diamond-cubic Ge (Fd-3m), interstitial Ti, at the measured lattice, charge +2, spin 1, about C3v symmetry, nucleus: Ge with 4 Ge at 2.45 to 2.57 Å and 1 Ti at 2.83 Å, 2.83 Å from the atom with the most spin, mean of 3 alike by HSE06 => atomic spin population (Voronoi partitioning) 0.032 electrons, local s-channel spin population (PAW-sphere projection) -0.001 electrons, net p-electron spin within the atom's projector augmented-wave sphere 0.004 electrons, d-orbital spin population in the atom's PAW sphere 0.002 electrons
O vacancy with 2 N in place of 2 O beside it near the interface of HfO2 on Si(001), 0.3 Å into the amorphous HfO2 from interface 1, the upper (001) face of silicon against HfO2 by HSE06 (remark: one site in one model; its rebonding leaves an atom further out short of a bond) => total spin moment in charge state -1 1 Bohr magnetons, largest atomic Hirshfeld spin population, on Si, charge state -1 0.39 Bohr magnetons
bimolecular gas-phase exchange MoH(O)2Br + SiH4 → MoH2(O)2 + SiH3Br by ωB97X-D3(BJ) => length of the newly formed Mo–H bond in the first product 1.72 angstrom, Mayer bond order of the new Mo-H bond in the first product 0.94, q_Mo (Hirshfeld, product 1) 0.86 e, newly formed Si–Br bond distance in product 2 2.21 angstrom, Si-Br Mayer BO (bond formed, product 2) 1.13, Si Hirshfeld charge (product 2) 0.31 e
bare Cu(111), surface Cu atom (bonded to 8 Cu, and to Al of the adsorbate; level with the adsorbate-free surface's top heavy atom; one of 3 alike) beside the adsorbed product of the step AlMe* → Al* + Me* (earlier: AlMe3 monomer dissociates at its bond to Me, then the fragment gives Me to the face), coverage 1.14 per nm² by r2SCAN ΔSCF on r2SCAN+rVV10 geometries (remark: its lab check passed, but had no case like this; the product may have lower forms) => Cu 2p3/2 binding energy (referenced to the Fermi level, calibrated to one measured line) 932.70 eV, Cu 2p3/2 chemical shift referenced to the substrate's own Cu 2p3/2 line -0.11 eV, initial-state contribution to the Cu 2p3/2 core-level shift relative to the substrate peak -0.19 eV, Cu 2p3/2 final-state shift vs. the substrate line 0.08 eV
gaseous BeF2, name: beryllium difluoride by binary-encounter-Bethe (BEB) theory on G0W0 levels//ωB97X-D3(BJ) (remark: this method missed its lab check) => maximum of the total ionization cross section σ_ion(E) for electron collisions 3.79 Å²
elementary step CH3CCCHCCHCH* → CHCHCCHC* + CH3C* on CoSi2(110) with mixed Co/Si termination by harmonic transition-state theory on optB88-vdW//rev-vdW-DF2 (remark: the same calculation in rev-vdW-DF2 missed its lab check on barriers) => log10 of the forward rate coefficient in s⁻¹ at 200 °C 0.6, log10 of the forward rate coefficient in s⁻¹ at 300 °C 2.6, log10 of the forward rate coefficient in s⁻¹ at 400 °C 4.0, log10 k_b (s⁻¹ per site, unit coverages) at 300 °C 3.5
Ru at the coincidence interface of W(001) with TiN(001), substituting on the most open W site, one solute atom per 0.80 nm², matched at 8:9 surface cells, rotated by 45°, TiN strained by -0.2% and -0.2% by r2SCAN (remark: not checked against measurements; an idealized interface, with no sites tried inside the TiN) => solute segregation energy, referenced to a substitutional site in bulk W (negative values favour segregation) -0.60 eV
In-Ga-Zn oxide (amorphous, 1:1:2 metal atomic ratio), O atom (neighbours Zn at 1.87 Å (which has 4 O), Zn at 1.90 Å (4 O), In at 2.09 Å (5 O)), defect-free quenched configuration #8, spectral broadening 1 eV, measured ZnO peak used as the energy calibration standard by r2SCAN with half a core hole (remark: such values missed their lab check; a learned potential made the glass) => O K-edge XANES onset energy at σ = 0.25 Mb 531.62 eV, center of mass of the O K-edge XAS spectrum between 528 and 548 eV 538.58 eV, oxygen K-edge absorption peak energy (1st of 4 peaks) 533.3 eV, O K-edge absorption peak energy (2nd of 4 peaks) 538.5 eV, O K-edge absorption peak energy (3rd of 4 peaks) 541.4 eV, location of the 4th of 4 maxima in the O K-edge absorption cross-section 545.9 eV
β-Si3N4(0001) with NH2 at 6.0 × 10¹⁴ cm⁻² and NH at 6.0 × 10¹⁴ cm⁻², reaction N-SiH2(NH2)* + NH3 → N-SiH(NH2)2* + H2 (co-reactant's ligand exchange; following N-H* + SiH2(NEt2)2 → N-SiH2(NEt2)* + HNEt2 and then N-SiH2(NEt2)* + NH3 → N-SiH2(NH2)* + HNEt2; the grafted Si is bonded to one NH of the surface), 1.50 nm² supercell by transition-state theory on HSE06-D3(BJ)//r2SCAN+rVV10 with a CCSD(T) cluster correction (remark: r2SCAN+rVV10 missed its lab check on barriers) => log10 of the reaction rate per free site (s⁻¹) from the gas phase at 1 Torr and 100 °C -15.6, log10 of the reaction rate per free site (s⁻¹) from the gas phase at 1 Torr and 200 °C -12.0, log10 of the reaction rate per free site (s⁻¹) from the gas phase at 1 Torr and 300 °C -9.7, log10 of the reaction rate per free site (s⁻¹) from the gas phase at 1 Torr and 400 °C -8.0, log10(k_f/s⁻¹) at 100 °C starting from the adsorbed pre-reaction complex -10.2, log10(k_f/s⁻¹) at 200 °C starting from the adsorbed pre-reaction complex -5.7
one chlorine atom on suspended monolayer 1H-WS2 with a single top-side sulfur vacancy, landing site on approach from below by r2SCAN+rVV10 => guest z-position relative to the sheet's mid-plane, positive upward -4.04 angstrom, Bader effective charge of Cl -0.36 e, magnetic moment on Cl within the projector augmented-wave sphere 0.39 Bohr magnetons, shortest guest–sheet Cl–S distance 2.47 angstrom, maximum atomic displacement in the sheet 0.09 angstrom, magnetic moment from the integrated net spin density 1 Bohr magnetons
bare (0001)-oriented cobalt surface, ordered monolayer of the thiol C11H22S (R-SH → RS* + ½ H2, R = undec-10-enyl), molecular coverage 5.44 nm⁻², 2 per periodic cell by BEEF-vdW on rev-vdW-DF2 geometries (remark: not checked against measurements) => monolayer formation energy per molecule from the uncoated substrate and the vapor (negative values favorable) -1.87 eV, work function Φ of the uncoated substrate 5.14 eV
Ni_Mo in Mo(111) (site depth 5.2 Å) by BEEF-vdW on rescaled rev-vdW-DF2 geometries (remark: the same calculation in rev-vdW-DF2 missed its lab check on pure metals) => substitutional defect formation energy E_f (μ_Ni from ferromagnetic bulk Ni, μ_Mo from bulk Mo) 0.99 eV
zirconium carbide (Fm-3m), Au at the Zr position by PBEsol on r2SCAN geometries (remark: not checked against measurements) => solution energy of Au relative to bulk Au and bulk Zr 6.88 eV
an extra In atom in amorphous W64B20N16, relaxed from the largest voids, mean over sites by r2SCAN (remark: not checked against measurements; a learned potential made the glass) => formation energy in the In-rich limit (bulk In reference) 2.26 eV
amorphous InGaO_x (In/Ga = 3/1), O atom (bonded to 3 In and 1 Ga at 1.93 to 2.29 Å), no defects, quench #5 by r2SCAN (remark: such values missed their lab check; a learned potential made the glass) => ¹⁷O quadrupolar coupling constant C_Q 1.76 MHz, η_Q 0.27
the reaction NH3* + F* → NH2* + HF* on Si-terminated Mo5Si3(110) by harmonic transition-state theory on RPBE//rev-vdW-DF2 (remark: a lower minimum lies just before the saddle) => log₁₀(k_1/s⁻¹), forward step, per site with θ = 1 for each adsorbed reactant, T = 200 °C -0.3, log₁₀(k_1/s⁻¹), forward step, per site with θ = 1 for each adsorbed reactant, T = 300 °C 1.9, log₁₀(k_1/s⁻¹), forward step, per site with θ = 1 for each adsorbed reactant, T = 400 °C 3.3